Calculated properties

Calculations on the (20$\bar{2}$1) Na$_{2}$Ag$_{3}$MgTe$_{4}$ surface in P$\bar{3}$m1 with DFT-r2SCAN yield a work function of 5.43 eV.
With r2SCAN+rVV10, we obtain for a neutral vacant Ba site (VBa) in Ba$_{5}$BeB$_{2}$N$_{6}$ in I4/mmm (Ba-rich conditions) a formation energy of 3.02 eV.
With DFT-HSE06, we obtain for ordered AlSe$_{0.5}$S$_{0.5}$ in R3m a volume of 26.4 Å³/atom.
Calculations on RbNaLiCuTe$_{2}$ in P3m1 with HSE06+D3 yield a volume of 24.9 Å³/atom.
Calculations on ordered In$_{1.5}$Al$_{0.5}$F$_{3}$ in Immm with DFT-r2SCAN yield a volume of 17.8 Å³/atom.
Calculations on Ba$_{6}$Ti$_{5}$OS$_{15}$ in C222$_{1}$ with DFT-r2SCAN yield a magnetic moment of 0.00 μB/atom.
With DFT-PBEsol, we obtain for CsLaRu$_{4}$As$_{4}$ in P4/mmm a formation energy of -0.58 eV/atom.
Calculations on kotoite (magnesium orthoborate) with DFT-r2SCAN yield a bulk modulus of 136 GPa.
With the study of doping limits (r2SCAN, against HSE06's band edges), we obtain for LiCuP$_{2}$S$_{6}$ in P4$_{2}$/m a p-type doping limit above the valence-band top of 0.08 eV and a n-type doping limit below the conduction-band bottom of 1.28 eV.
Calculations on CaThN$_{2}$ in I4$_{1}$/amd with DFT-HSE06 yield a theoretical band gap of 1.90 eV.
Calculations on Be$_{3}$AlN$_{3}$ in P$\bar{3}$1m with DFT-r2SCAN yield a density of 3.13 g/cm³, an energy above competing phases of 177 meV/atom and a cohesive energy of 5.34 eV/atom.
With r2SCAN+rVV10, we obtain for K47Mg8Hg2I63 in C2 a magnetic moment of 0.00 μB/atom.
With DFT-HSE06, we obtain for LiMg$_{4}$RhF$_{12}$ in I4$_{1}$md a theoretical band gap of 4.36 eV.
Calculations on Li$_{2}$MgSnSe$_{4}$ in P2$_{1}$ with the study of doping limits (r2SCAN+rVV10, against HSE06's band edges) yield a p-type doping limit above the valence-band top of 1.01 eV, a n-type doping limit below the conduction-band bottom of 1.05 eV and a lower doping limit of 1.01 eV.
Calculations on YZnAsO in P4/nmm with DFT-HSE06 yield a formation energy of -1.96 eV/atom.
Calculations on the (11$\bar{2}$1) LaCo$_{2}$Al$_{3}$ surface in P6/mmm with DFT-r2SCAN yield a work function of 3.53 eV.